According to r2SCAN+rVV10, AuAsTe2 [P2, No. 3] has a G-modulus of 8.3 GPa, an elastic modulus (E) of 22.6 GPa, a Poisson's ratio ν of 0.36, a D_calc of 7.27 g/cm3, a bulk modulus (K) of 24.7 GPa and a universal anisotropy factor AU of 6.2.
At the r2SCAN level, CaGaIrO6 [P-31c] shows a G-modulus of 44.3 GPa, an elastic modulus (E) of 117 GPa, a Poisson's ratio ν of 0.32, a D_calc of 5.86 g/cm3, a bulk modulus (K) of 97.9 GPa and a universal anisotropy factor AU of 1.3.
According to r2SCAN, Pt3O4 [Pm-3n, No. 223] has a G-modulus of 62.5 GPa, an elastic modulus (E) of 173 GPa, a Poisson's ratio ν of 0.38, a D_calc of 12.3 g/cm3, a bulk modulus (K) of 240 GPa and a universal anisotropy factor AU of 0.21. Experiment gives Pt3O4 (cubic) a density of 12.3 g/cm³.
At the r2SCAN level, Na2Cr2O7 [P-1] shows a G-modulus of 11.3 GPa, an elastic modulus (E) of 29.4 GPa, a Poisson's ratio ν of 0.30, a D_calc of 2.78 g/cm3, a bulk modulus (K) of 22.5 GPa and a universal anisotropy factor AU of 4.1. Measurements on it find a density of 2.52 g/cm³ (286 K).
At the r2SCAN level, MnCu5Zn6 [Immm, No. 71] shows a G-modulus of 39.8 GPa, an elastic modulus (E) of 108 GPa, a Poisson's ratio ν of 0.36, a D_calc of 8.30 g/cm3, a bulk modulus (K) of 124 GPa and a universal anisotropy factor AU of 6.0.
At the r2SCAN level, LaScAu2 [P4/mmm] shows a G-modulus of 31.6 GPa, an elastic modulus (E) of 85.0 GPa, a Poisson's ratio ν of 0.34, a D_calc of 10.6 g/cm3, a bulk modulus (K) of 89.3 GPa and a universal anisotropy factor AU of 0.28.
According to r2SCAN+rVV10, RbCuPS4 [I4/mcm, No. 140] has a G-modulus of 7.9 GPa, an elastic modulus (E) of 20.6 GPa, a Poisson's ratio ν of 0.31, a D_calc of 2.59 g/cm3, a bulk modulus (K) of 15.0 GPa and a universal anisotropy factor AU of 7.3.
At the r2SCAN level, Ca6SeS5 [C2/m, No. 12] shows a G-modulus of 41.8 GPa, an elastic modulus (E) of 102 GPa, a Poisson's ratio ν of 0.22, a D_calc of 2.81 g/cm3, a bulk modulus (K) of 59.6 GPa and a universal anisotropy factor AU of 0.24.